Computed values

crystal, system, functional, remark, Cr 2p3/2 chemical shift referenced to the chromium atom bonded to 6 C in the free Cr(CO)6 molecule [eV]
β-Si3N4(0001) with 6.0 NH2 and 6.0 NH per nm², "Cr atom (in C5CrO5; bonded to 5 C, and to N of the surface) of the adsorbed product of the step Cr(CO)6 → Cr(CO)5* + CO, coverage 0.67 per nm²", HSE06 ΔSCF on r2SCAN+rVV10 geometries, not checked against measurements; the product may have lower forms; less sure for a transition metal in a compound, -2.60